First-principles data

Compound, Functional, Remark, Pt-H distance (new bond in the first product) [Å], Pt-H Mayer bond order (new bond in the first product), Hirshfeld charge on the Pt in the first product [e]
metathesis reaction PtH3F3 + SiH4 → PtH4F2 + SiH3F in the gas phase, ωB97X-D3(BJ), "a species has a lower, rearranged form; a species is a high-lying triplet, not what would really form", 1.61, 0.74, 0.53